Crystal, Space group, Case, Method, Remark, Result
wurtzite GaN, P63mc, "Ge on N's site, charge +2, spin 3/2, about C3v symmetry, nucleus: Ga with 3 N at 1.90 Å and 1 Ge at 2.41 Å, 2.41 Å from the atom with the most spin", r2SCAN on HSE06 geometries, -, quadrupole coupling eQVzz/h of ⁶⁹Ga 54.6 MHz; net spin on the atom (in its Voronoi cell) 0.102 electrons
β-Ga2O3, No. 12, "nearest-neighbor O_i–O_i pair, charge +1, spin 1/2, about C1 symmetry, nucleus: Ga with 4 O at 1.79 to 2.03 Å, 2.41 Å from the atom with the most spin", HSE06, this charge is never the stable one, quadrupole coupling eQVzz/h of ⁶⁹Ga 72.5 MHz; field-gradient asymmetry η 0.20; net spin on the atom (in its Voronoi cell) -0.002 electrons; net s spin on the atom (in its PAW sphere) -0.001 electrons; net p spin on the atom (in its PAW sphere) -0.002 electrons